Computed values

amorphous In-Ga-Zn oxide (In:Ga:Zn = 4:2:3), hydroxyl's O at interstitial H (charge +1) by HSE06 ΔSCF on r2SCAN geometries (remark: a learned potential made the glass; some sites aren't minima in HSE06; some sites include a lasting rearrangement of the glass) → 1σ of the O 1s CLS (N = 24 sites) 0.36 eV
β-SiC, point defect Ag$_\text{Si}$, net spin 2 μB at charge -1 and 1 μB at charge -2 by hybrid DFT (HSE06) (remark: the spin is unsure; such values missed their lab check) → PL band width W(0 K) for hole capture by the -2 state 0.32 eV
bixbyite In$_2$O$_3$, point defect Ir$_\text{In}$, on the In site with 6 O neighbours at a mean 2.18 Å, net spin 2 μB at charge +2 and 1 μB at charge +1 by HISS (remark: this method missed its lab check) → (2+/+) double donor level above the valence band 1.46 eV, (2+/+) double donor level below the conduction band 2.09 eV
chlorine-terminated Ge(001)-2×1 surface, neutral Al atom on Ge's site, 1.28 nm² cell by rev-vdW-DF2//r2SCAN+rVV10 (remark: r2SCAN+rVV10 missed its lab check) → segregation energy from layer 9 to layer 6, negative if favorable 0.00 eV, segregation energy from layer 9 to the outermost layer with the Cl at that surface site desorbed as ½ Cl$_2$, negative if favored 1.87 eV
(111)-oriented CaF$_2$ surface, reaction Ca* + 2 F* + C2H6(g) → Ca vacancy + CaF(C2H5)(g) + HF(g) at a top Ca atom (originally bonded to 7 F), 1.52 nm² cell by rev-vdW-DF2//r2SCAN+rVV10 (remark: r2SCAN+rVV10 missed its lab check on which materials etch) → net reaction energy per atom removed 8.80 eV
vapor-phase conversion of WBr5 to W(CH3N(CH3)NH)Br4 by protonolysis with (CH3)2NNH2 (byproduct HBr) by r2SCAN-D4//ωB97X-D3(BJ) (remark: the same calculation in ωB97M-V missed its lab check on transition metals' reaction enthalpies; strong spin-orbit coupling is left out) → reaction enthalpy ΔH$_r$ (298 K) -49.2 kJ mol⁻¹
Si(OH)$_2$F-NHSiH$_3$ + HO$_2$⁻ (O-O intact) in aqueous solution, Si-N bond cleavage (silicon nitride cluster model), 3 further explicit waters, etchant at 1 mol/L, associative path by r2SCAN-D4/SMD//B3LYP-D4 (remark: this method missed its lab check; ωB97M-V's Si-N barriers are far below those from measured etch rates) → Gibbs free energy barrier at 25 °C (largest rise from the reactants or any preceding minimum) 33.1 kJ mol⁻¹, log10 k (Eyring, per bond, k in s⁻¹, 25 °C, 1 M etchant) 7.0
amorphous Si3N4 with 4.3 F and 4.3 NH per nm², etch step (*N)2(*NH)SiF + HF(g) + HF(g) → (*N)(*NH)SiF2 + *NH + HF(g) (HF breaking the Si-N back bond (to *N), with a second HF as the proton's relay), at the Si that starts bonded to F at 1.59, N at 1.69, N at 1.80 and N at 1.84 Å, whose 1.80 Å bond breaks, 1.16 nm² cell by transition-state theory on r2SCAN+rVV10 (remark: this method missed its lab check on barriers; its edge-sharing tetrahedra may be unusually reactive; one patch of a glass that a learned potential made; one site of one small amorphous model; the surface is metastable, as it has a lower form) → base-10 logarithm of the first-order rate constant in s⁻¹ for reaction of the adsorbed reactant at 25 °C -8.6, base-10 logarithm of the first-order rate constant in s⁻¹ for reaction of the adsorbed reactant at 250 °C 0.0, base-10 logarithm of the first-order rate constant in s⁻¹ for reaction of the adsorbed reactant at 600 °C 4.5
surface reaction SiH$_3$Cl* → SiH$_3$* + Cl* over CoSi(100) (Co/Si termination) at an iPr-dad coverage of 0.6 per nm², 1.56 nm² cell, iPr-dad: 1,4-diisopropyl-1,4-diazabutadiene by r2SCAN+rVV10//rev-vdW-DF2 (remark: the same calculation in rev-vdW-DF2 missed its lab check on clean surfaces' barriers; the slab's lower magnetic state isn't used; the clean surface's value is doubtful; the clean surface's cell may differ in width) → ΔE$_a$,app (covered − clean), with gas-phase reference states -0.27 eV
(10$\bar{1}$4) NiCl$_2$ with one additional NiCl$_2$ unit, reaction Ni(NMe3)2* + 2 Cl* → NiCl2(NMe3)2(g) at the added Ni atom (originally bonded to 4 Cl), 1.44 nm² cell by r2SCAN+rVV10 (remark: not checked against measurements) → etch product desorption energy 1.64 eV
amorphous InGaZnO4 (cooled at 270 K/ps), O atom (neighbours Zn at 1.85 Å (which has 3 O), In at 2.03 Å (4 O), In at 2.22 Å (6 O); 3.19 Å from the defect) at an O vacancy (charge +2; the missing O was bonded to 2 In and 1 Zn; nearest metals Zn at 2.0 Å, In at 2.0 Å, In at 2.6 Å, Ga at 3.1 Å and Ga at 3.2 Å), 1 eV broadening, energy scale calibrated to ZnO's measured peak by r2SCAN with a full core hole (remark: such values missed their lab check; a learned potential made the glass) → O K-edge absorption onset at a cross section of 0.25 Mb 530.84 eV, O K-edge XAS centroid (528–548 eV) 538.43 eV, energy of the 1st of 3 peaks in the oxygen K-edge X-ray absorption spectrum 533.9 eV, photon energy of O K-edge absorption peak 2 of 3 539.7 eV, energy position of peak 3 of 3 in the O K-edge absorption spectrum 543.6 eV
amorphous multicomponent oxide with In, Ga and Zn cations in a mole ratio of 1:1:2, hydroxyl's O at interstitial H (charge +1) by LAK on r2SCAN geometries (remark: such values missed their lab check; a learned potential made the glass; some sites include a lasting rearrangement of the glass) → site-averaged magnitude of C_Q for ¹⁷O coordinated to 1 In and 1 Ga (3 sites) 6.31 MHz, average absolute quadrupolar coupling constant C_Q of O-17, 3 sites bonded to 1 In, 1 Ga and 1 Zn 5.53 MHz, site-averaged magnitude of C_Q for ¹⁷O coordinated to 1 In and 2 Zn (9 sites) 5.21 MHz, average of abs(C_Q) for oxygen-17 over the 3 sites where it is bound to 3 Zn 5.91 MHz